How well do first-principles methods describe Be5Hf (P6/mmm)?

Lattice constant c. Calculations give 3.423 Å with PBEsol, 3.437 Å with PBE and 3.436 Å with r2SCAN. Measurements give 3.471 Å (CaZn5 type, X-ray diffraction) and 3.465 Å (D2d).

Lattice constant a. Calculations give 4.501 Å with PBEsol, 4.516 Å with r2SCAN and 4.525 Å with PBE. Experiment gives 4.534 Å (CaZn5 type, X-ray diffraction) and 4.519 Å (D2d).

Density. Calculations give 6.11 g/cm³ with r2SCAN, 6.181 g/cm³ with PBEsol and 6.09 g/cm³ with PBE. In the lab it is 6.006 g/cm³ (X-ray density).